DFT results

DFT-PBEsol predicts that a manganese-on-cobalt substitution in Y₂RuCo (P4/mmm, tetragonal) (1 in every 8 substituted) has a ΔE_sub of 0.58 eV.
MS-PBEl gives a hafnium-on-scandium substitution (site 1 of 4) in Sc₉ZrIn₂ (P4/mmm, tetragonal) (1 in every 18 substituted) (remark: doubtful: it includes the strain energy of another functional's geometry) a ΔE_sub of 0.00 eV.
r2SCAN+SOC predicts that a magnesium-on-hafnium substitution (4-fold site) in Hf₃Si₂ (P4/mbm, tetragonal) (1 in every 24 substituted) (remark: doubtful: it includes the strain energy of another functional's geometry) has a ΔE_sub of 1.18 eV.
DFT-PBEsol gives an antimony-on-silicon substitution (next to 6 Ni and 2 Si) in PtNi₃Si₄ (P2₁/m, monoclinic) (1 in every 16 substituted) a ΔE_sub of 1.41 eV.
PET-OMat-S (machine-learned potential) gives a palladium-on-platinum substitution in Ir₂Pt (P-3m1, trigonal) (1 in every 9 substituted) a ΔE_sub of 0.01 eV.
r2SCAN+D3(BJ) predicts that a niobium-on-zirconium substitution in Zr₂Br₅Cl (Amm2, orthorhombic) (1 in every 8 substituted) has a ΔE_sub of 2.66 eV.
DFT-PBEsol predicts that an oxygen-on-nitrogen substitution (site 1 of 6) in Sc₄InAlN₆ (P3m1, trigonal) (1 in every 24 substituted) has a ΔE_sub of -2.91 eV.
PET-OMAD-S (machine-learned potential) predicts that a cadmium-on-calcium substitution (12-fold site) in Ca₃Pd₉B₂Ge (P-3, trigonal) (1 in every 9 substituted) has a ΔE_sub of 1.01 eV.
hybrid DFT (HSE06) gives Li substituting for Cu in MgCu2SbS4 (I-42m) (1 in 8) (remark: doubtful: it includes the strain energy of another functional's geometry) a ΔE_sub of -1.63 eV.
optB88-vdW predicts that Pb substituting for Na in KNaTa2O6 (Fm-3m) (1 in 4) (remark: doubtful: it includes the strain energy of another functional's geometry) has a ΔE_sub of 2.08 eV.
DFT (r2SCAN) gives an indium-on-gold substitution in Sr₃Pt₇Au₂ (C2/m, monoclinic) (1 in every 6 substituted) a ΔE_sub of -0.38 eV.
PET-MAD-S 1.6 (machine-learned potential) predicts that Pb substituting for Ti (11-fold site) in Ti2Sn (P63/mmc) (1 in 24) has a ΔE_sub of 2.85 eV.
WC gives Cu substituting for Pt in VPt2Pd6 (Fmmm) (1 in 6) (remark: doubtful: it includes the strain energy of another functional's geometry) a ΔE_sub of 0.08 eV.
PET-OMAD-S (machine-learned potential) predicts that an indium-on-aluminum substitution (next to 12 Al) in Cu₂Al₅ (R-3m, rhombohedral) (1 in every 35 substituted) has a ΔE_sub of 0.78 eV.
r2SCAN+SOC gives Sb substituting for As in In4P3As (Pmm2) (1 in 4) a ΔE_sub of 0.56 eV.
rVV10 predicts that a sulfur-on-selenium substitution (next to 1 Bi and 5 Sb) in Bi₂Sb₄Se₃Te₆ (P1, triclinic) (1 in every 6 substituted) has a ΔE_sub of -0.14 eV.
hybrid DFT (HSE06) gives Na substituting for Sb in SnSb2Te4 (R-3m) (1 in 8) (remark: doubtful: it includes the strain energy of another functional's geometry) a ΔE_sub of -0.83 eV.
vdW-DF3-opt2 predicts that an indium-on-germanium substitution (site 1 of 3) in SnGe₇ (R3, rhombohedral) (1 in every 28 substituted) (remark: doubtful: it includes the strain energy of another functional's geometry) has a ΔE_sub of 0.27 eV.
DFT-PBEsol predicts that a tin-on-bismuth substitution in In₂PBi (I-42d, tetragonal) (1 in every 8 substituted) has a ΔE_sub of 0.50 eV.
PET-MAD-S 1.6 (machine-learned potential) predicts that a tin-on-magnesium substitution (13-fold site) in Mg₄CuIn (C2/c, monoclinic) (1 in every 16 substituted) has a ΔE_sub of 0.20 eV.
hybrid DFT (HSE06) gives Ru substituting for Rh in ScHfIrRh (F-43m) (1 in 8) a ΔE_sub of 0.27 eV.
rVV10 predicts that S substituting for Se (next to 1 Bi and 2 Sb) in Bi3Sb3Se2Te7 (Cm) (1 in 6) has a ΔE_sub of -0.07 eV.
DFT-PBEsol predicts that N substituting for O (site 1 of 6) in La3LuO6 (Pm) (1 in 18) (remark: doubtful: it relaxed to a cell whose proportions differ from the given one's by over 8%) has a ΔE_sub of 5.45 eV.
vdW-DF2 gives a magnesium-on-aluminum substitution in In₂AlSb₃ (Cmc2₁, orthorhombic) (1 in every 4 substituted) (remark: doubtful: it includes the strain energy of another functional's geometry) a ΔE_sub of -0.67 eV.